Calculated properties

transition-state theory on HSE06//r²SCAN+rVV10 predicts that a single O adatom on monolayer 1T-PtS2 (remark: the same calculation in r2SCAN+rVV10 missed its lab check on barriers; the prefactor is assumed, and may be tenfold off) has a single-path hopping rate in the most favorable direction at 25 °C of 6.7e-31 s⁻¹, a single-path hopping rate in the most favorable direction at 100 °C of 3.6e-22 s⁻¹, a single-path hopping rate in the most favorable direction at 250 °C of 3.5e-12 s⁻¹ and a single-path hopping rate in the most favorable direction at 400 °C of 1.3e-06 s⁻¹.
transition-state theory on r²SCAN+rVV10 gives an isolated Sb adatom on Al(110) (remark: this method missed its lab check on barriers) a single-path hopping rate in the most favorable direction at 25 °C of 0.43 s⁻¹, a single-path hopping rate in the most favorable direction at 100 °C of 130 s⁻¹, a single-path hopping rate in the most favorable direction at 250 °C of 90000 s⁻¹ and a single-path hopping rate in the most favorable direction at 400 °C of 3.3e+06 s⁻¹.
transition-state theory on PBEsol with r²SCAN+rVV10's prefactor predicts that a single Pt adatom on Ru(0001) under 1.5% of biaxial tension (remark: not checked against measurements) has a single-path hopping rate in the most favorable direction at 25 °C of 2.7e+06 s⁻¹, a single-path hopping rate in the most favorable direction at 100 °C of 4.1e+07 s⁻¹, a single-path hopping rate in the most favorable direction at 250 °C of 9.3e+08 s⁻¹ and a single-path hopping rate in the most favorable direction at 400 °C of 5.2e+09 s⁻¹.
transition-state theory on r²SCAN+rVV10 predicts that an isolated Mn adatom on Re(0001) (remark: this method missed its lab check on barriers; only a scale, as the barrier is under 3 kT) has a single-path hopping rate in the most favorable direction at 250 °C of 1.5e+11 s⁻¹ and a single-path hopping rate in the most favorable direction at 400 °C of 2.6e+11 s⁻¹.
transition-state theory on r²SCAN+rVV10 predicts that a single F adatom on W(100) (remark: this method missed its lab check on barriers; the slab's magnetism may be an artefact; the prefactor is assumed, and may be tenfold off; only a scale, as the barrier is under 3 kT) has a single-path hopping rate in the most favorable direction at 250 °C of 9.1e+11 s⁻¹ and a single-path hopping rate in the most favorable direction at 400 °C of 2e+12 s⁻¹.
transition-state theory on RPBE with r²SCAN+rVV10's prefactor predicts that an isolated Cu adatom on Au(100) (remark: the same calculation in r2SCAN+rVV10 missed its lab check on barriers) has a single-path hopping rate in the most favorable direction at 25 °C of 2.8 s⁻¹, a single-path hopping rate in the most favorable direction at 100 °C of 780 s⁻¹, a single-path hopping rate in the most favorable direction at 250 °C of 480000 s⁻¹ and a single-path hopping rate in the most favorable direction at 400 °C of 1.7e+07 s⁻¹.
transition-state theory on PBEsol predicts that an isolated Hf adatom on Ag(111) (remark: the same calculation in r2SCAN+rVV10 missed its lab check on barriers; functionals disagree on its spin; the prefactor is assumed, and may be tenfold off; only a scale, as the barrier is under 3 kT) has a single-path hopping rate in the most favorable direction at 25 °C of 1.3e+12 s⁻¹, a single-path hopping rate in the most favorable direction at 100 °C of 2.2e+12 s⁻¹, a single-path hopping rate in the most favorable direction at 250 °C of 4.4e+12 s⁻¹ and a single-path hopping rate in the most favorable direction at 400 °C of 6.9e+12 s⁻¹.
transition-state theory on rev-vdW-DF2 with r²SCAN+rVV10's prefactor predicts that a single Al adatom on bare CoSi2(111), ending in a Si-Co-Si trilayer (remark: the same calculation in r2SCAN+rVV10 missed its lab check on barriers) has a single-path hopping rate in the most favorable direction at 25 °C of 0.23 s⁻¹, a single-path hopping rate in the most favorable direction at 100 °C of 130 s⁻¹, a single-path hopping rate in the most favorable direction at 250 °C of 170000 s⁻¹ and a single-path hopping rate in the most favorable direction at 400 °C of 9.4e+06 s⁻¹.
transition-state theory on PBEsol with r²SCAN+rVV10's prefactor gives a single In adatom on Ge(100)-(2×1), with one H on each dimer atom (remark: the same calculation in r2SCAN+rVV10 missed its lab check on barriers; only a scale, as the barrier is under 3 kT) a single-path hopping rate in the most favorable direction at 400 °C of 5.2e+10 s⁻¹.
transition-state theory on RPBE with r²SCAN+rVV10's prefactor gives an isolated Si adatom on Nb(110) (remark: the same calculation in r2SCAN+rVV10 missed its lab check on barriers) a single-path hopping rate in the most favorable direction at 25 °C of 19000 s⁻¹, a single-path hopping rate in the most favorable direction at 100 °C of 920000 s⁻¹, a single-path hopping rate in the most favorable direction at 250 °C of 7.9e+07 s⁻¹ and a single-path hopping rate in the most favorable direction at 400 °C of 9.3e+08 s⁻¹.
transition-state theory on PBEsol predicts that a single Ir adatom on monolayer MoS₂ (remark: the same calculation in r2SCAN+rVV10 missed its lab check on barriers; the prefactor is assumed, and may be tenfold off) has a single-path hopping rate in the most favorable direction at 25 °C of 1.3e-07 s⁻¹, a single-path hopping rate in the most favorable direction at 100 °C of 0.0014 s⁻¹, a single-path hopping rate in the most favorable direction at 250 °C of 65 s⁻¹ and a single-path hopping rate in the most favorable direction at 400 °C of 27000 s⁻¹.
transition-state theory on RPBE with r²SCAN+rVV10's prefactor predicts that a single Ge adatom on Ta(100) (remark: the same calculation in r2SCAN+rVV10 missed its lab check on barriers) has a single-path hopping rate in the most favorable direction at 25 °C of 6.9e-20 s⁻¹, a single-path hopping rate in the most favorable direction at 100 °C of 1.7e-13 s⁻¹, a single-path hopping rate in the most favorable direction at 250 °C of 3.4e-06 s⁻¹ and a single-path hopping rate in the most favorable direction at 400 °C of 0.038 s⁻¹.
transition-state theory on RPBE with PBEsol's prefactor gives an adsorbed Co monomer on a pseudomorphic Ag double layer on Pt(111) (remark: not checked against measurements; the added element's arrangement is assumed; only a scale, as the barrier is under 3 kT) a single-path hopping rate in the most favorable direction at 25 °C of 1.5e+12 s⁻¹, a single-path hopping rate in the most favorable direction at 100 °C of 1.6e+12 s⁻¹, a single-path hopping rate in the most favorable direction at 250 °C of 1.8e+12 s⁻¹ and a single-path hopping rate in the most favorable direction at 400 °C of 1.9e+12 s⁻¹.
transition-state theory on PBEsol with r²SCAN+rVV10's prefactor gives a single Ti adatom on Cu(110) under 3% of biaxial tension (remark: not checked against measurements; the adatom is metastable, as it's lower once it enters or rearranges the surface; only a scale, as the barrier is under 3 kT) a single-path hopping rate in the most favorable direction at 250 °C of 2.5e+11 s⁻¹ and a single-path hopping rate in the most favorable direction at 400 °C of 4.2e+11 s⁻¹.
transition-state theory on rev-vdW-DF2 with r²SCAN+rVV10's prefactor gives a single Al adatom on TiN(111) with 1 ML of F occupying the sites of the next N layer (remark: the same calculation in r2SCAN+rVV10 missed its lab check on barriers; the adatom is metastable, as it's lower once it enters or rearranges the surface; an idealized termination; only a scale, as the barrier is under 3 kT) a single-path hopping rate in the most favorable direction at 25 °C of 4.3e+11 s⁻¹, a single-path hopping rate in the most favorable direction at 100 °C of 6.4e+11 s⁻¹, a single-path hopping rate in the most favorable direction at 250 °C of 1e+12 s⁻¹ and a single-path hopping rate in the most favorable direction at 400 °C of 1.3e+12 s⁻¹.
transition-state theory on PBEsol with r²SCAN+rVV10's prefactor predicts that a single W adatom on Mg(0001) (remark: the same calculation in r2SCAN+rVV10 missed its lab check on barriers; the adatom is metastable, as it's lower once it enters or rearranges the surface; only a scale, as the barrier is under 3 kT) has a single-path hopping rate in the most favorable direction at 25 °C of 1.7e+11 s⁻¹, a single-path hopping rate in the most favorable direction at 100 °C of 2.6e+11 s⁻¹, a single-path hopping rate in the most favorable direction at 250 °C of 4.1e+11 s⁻¹ and a single-path hopping rate in the most favorable direction at 400 °C of 5.2e+11 s⁻¹.
transition-state theory on PBEsol gives a single Ti adatom on Rh(111) under 1.5% of biaxial tension (remark: not checked against measurements) a single-path hopping rate in the most favorable direction at 25 °C of 1.2e+07 s⁻¹, a single-path hopping rate in the most favorable direction at 100 °C of 1.5e+08 s⁻¹, a single-path hopping rate in the most favorable direction at 250 °C of 2.5e+09 s⁻¹ and a single-path hopping rate in the most favorable direction at 400 °C of 1.2e+10 s⁻¹.
transition-state theory on RPBE with r²SCAN+rVV10's prefactor predicts that a single Zr adatom on bare ZrN(100) (remark: the same calculation in r2SCAN+rVV10 missed its lab check on barriers; the program warned about an electronic state) has a single-path hopping rate in the most favorable direction at 25 °C of 0.0049 s⁻¹, a single-path hopping rate in the most favorable direction at 100 °C of 4.2 s⁻¹, a single-path hopping rate in the most favorable direction at 250 °C of 9400 s⁻¹ and a single-path hopping rate in the most favorable direction at 400 °C of 670000 s⁻¹.
transition-state theory on PBEsol predicts that a single Os adatom on monolayer 1T-ZrS2 (remark: the same calculation in r2SCAN+rVV10 missed its lab check on barriers; assumes that the spin changes freely along the path; the prefactor is assumed, and may be tenfold off) has a single-path hopping rate in the most favorable direction at 25 °C of 3.9 s⁻¹, a single-path hopping rate in the most favorable direction at 100 °C of 1400 s⁻¹, a single-path hopping rate in the most favorable direction at 250 °C of 1.2e+06 s⁻¹ and a single-path hopping rate in the most favorable direction at 400 °C of 5.5e+07 s⁻¹.
transition-state theory on PBEsol with r²SCAN+rVV10's prefactor predicts that a single In adatom on Si(100)-(2×1), with one OH and one H on each dimer, and every OH on the same side of the row (remark: the same calculation in r2SCAN+rVV10 missed its lab check on barriers) has a single-path hopping rate in the most favorable direction at 25 °C of 170000 s⁻¹, a single-path hopping rate in the most favorable direction at 100 °C of 4.1e+06 s⁻¹, a single-path hopping rate in the most favorable direction at 250 °C of 1.6e+08 s⁻¹ and a single-path hopping rate in the most favorable direction at 400 °C of 1.2e+09 s⁻¹.
transition-state theory on PBEsol with r²SCAN+rVV10's prefactor predicts that an adsorbed Al monomer on clean HfO₂(1̄11) (monoclinic phase) (remark: the same calculation in r2SCAN+rVV10 missed its lab check on barriers) has a single-path hopping rate in the most favorable direction at 25 °C of 0.014 s⁻¹, a single-path hopping rate in the most favorable direction at 100 °C of 13 s⁻¹, a single-path hopping rate in the most favorable direction at 250 °C of 35000 s⁻¹ and a single-path hopping rate in the most favorable direction at 400 °C of 2.8e+06 s⁻¹.
transition-state theory on r²SCAN+rVV10 predicts that a single Nb adatom on monolayer WS₂ (remark: this method missed its lab check on barriers; the adatom is metastable, as it's lower once it enters or rearranges the surface) has a single-path hopping rate in the most favorable direction at 25 °C of 2000 s⁻¹, a single-path hopping rate in the most favorable direction at 100 °C of 180000 s⁻¹, a single-path hopping rate in the most favorable direction at 250 °C of 3.2e+07 s⁻¹ and a single-path hopping rate in the most favorable direction at 400 °C of 5.5e+08 s⁻¹.
transition-state theory on r²SCAN+rVV10 gives a single Cl adatom on bare InAs(110) (remark: this method missed its lab check on barriers) a single-path hopping rate in the most favorable direction at 25 °C of 3.9e+06 s⁻¹, a single-path hopping rate in the most favorable direction at 100 °C of 5.2e+07 s⁻¹, a single-path hopping rate in the most favorable direction at 250 °C of 9.8e+08 s⁻¹ and a single-path hopping rate in the most favorable direction at 400 °C of 5e+09 s⁻¹.
transition-state theory on r²SCAN+rVV10 gives a single Zr adatom on bare GaN(10-10) (remark: this method missed its lab check on barriers; the adatom is metastable, as it's lower once it enters or rearranges the surface; assumes that the spin changes freely along the path) a single-path hopping rate in the most favorable direction at 25 °C of 1.6e-09 s⁻¹, a single-path hopping rate in the most favorable direction at 100 °C of 3.8e-05 s⁻¹, a single-path hopping rate in the most favorable direction at 250 °C of 3.7 s⁻¹ and a single-path hopping rate in the most favorable direction at 400 °C of 2200 s⁻¹.